First-principles data

| crystal | symmetry | case | theory | remark | result |
|---|---|---|---|---|---|
| TiC | Fm-3m | He migration by the interstitial mechanism, at rest He takes a site of C and pushes that atom out | DFT-r2SCAN | not checked against measurements; reaching this path from the most stable site may cost more | 3D migration energy barrier Em without zero-point correction 1.10 eV; ZPE-corrected migration barrier for 3D diffusion 1.14 eV |
| TaSi2 | P6222 | O migration by the interstitial mechanism | DFT-r2SCAN | not checked against measurements; reaching this path from the most stable site may cost more | 3D migration energy barrier Em without zero-point correction 0.68 eV; ZPE-corrected migration barrier for 3D diffusion 0.67 eV |
| W | Pm-3n | Cl migration by the interstitial mechanism | DFT-r2SCAN | not checked against measurements | 3D migration energy barrier Em without zero-point correction 1.02 eV; ZPE-corrected migration barrier for 3D diffusion 1.00 eV |
| Ta | Im-3m, #229 | N diffusing interstitially | DFT-r2SCAN | this method missed its lab check on diffusivities | 3D migration energy barrier Em without zero-point correction 1.51 eV; ZPE-corrected migration barrier for 3D diffusion 1.48 eV |
| TiB2 | P6/mmm, #191 | C diffusing interstitially | PBEsol on rescaled r2SCAN geometries | not checked against measurements; one hop wasn't confirmed by a DFT saddle, so a barrier may be higher; reaching this path from the most stable site may cost more | 3D migration energy barrier Em without zero-point correction 0.85 eV; migration energy Em for three-dimensional diffusion including r2SCAN ZPE 0.84 eV |
| Pd | Fm-3m | P migration by the interstitial mechanism | RPBE on rescaled r2SCAN geometries | not checked against measurements; run without spin, though r2SCAN would give the crystal moments | 3D migration energy barrier Em without zero-point correction 1.27 eV; migration energy Em for three-dimensional diffusion including r2SCAN ZPE 1.24 eV |
| Ru2Al3 | I4/mmm | Ar migration by the interstitial mechanism | PBEsol on rescaled r2SCAN geometries | not checked against measurements; the small cell strains the interstitial, raising its energy; the small cell strains the saddle, raising its energy; a lower path may have been missed | 3D migration energy barrier Em without zero-point correction 1.75 eV; migration energy Em for three-dimensional diffusion including r2SCAN ZPE 1.74 eV |
| NbC | Fm-3m, #225 | Cl diffusing interstitially, in its equilibrium configuration Cl kicks out a host C atom and occupies its site | r2SCAN+rVV10 on rescaled r2SCAN geometries | not checked against measurements; the small cell strains the interstitial, raising its energy; the small cell strains the saddle, raising its energy; a lower path may have been missed; reaching this path from the most stable site may cost more | 3D migration energy barrier Em without zero-point correction 4.17 eV; migration energy Em for three-dimensional diffusion including r2SCAN ZPE 4.17 eV |
| RhSi | Pnma, #62 | Ar diffusing interstitially, in its equilibrium configuration Ar kicks out a host Si atom and occupies its site | DFT-r2SCAN | not checked against measurements; the small cell strains the interstitial, raising its energy; the small cell strains the saddle, raising its energy; a lower path may have been missed | 3D migration energy barrier Em without zero-point correction 1.73 eV; ZPE-corrected migration barrier for 3D diffusion 1.72 eV |
| TaN | P-62m, #189 | He diffusing interstitially | RPBE on rescaled r2SCAN geometries | not checked against measurements | 3D migration energy barrier Em without zero-point correction 2.46 eV; migration energy Em for three-dimensional diffusion including r2SCAN ZPE 2.50 eV |
| WSi2 | I4/mmm, #139 | C diffusing interstitially | RPBE on rescaled r2SCAN geometries | not checked against measurements | 3D migration energy barrier Em without zero-point correction 1.12 eV; migration energy Em for three-dimensional diffusion including r2SCAN ZPE 1.06 eV |
| Ti2AlN | P63/mmc | F migration by the interstitial mechanism | DFT-r2SCAN | not checked against measurements | 3D migration energy barrier Em without zero-point correction 5.28 eV; ZPE-corrected migration barrier for 3D diffusion 5.29 eV |
| CoSi | P213 | N migration by the interstitial mechanism | DFT-r2SCAN | not checked against measurements | 3D migration energy barrier Em without zero-point correction 1.07 eV; ZPE-corrected migration barrier for 3D diffusion 1.02 eV |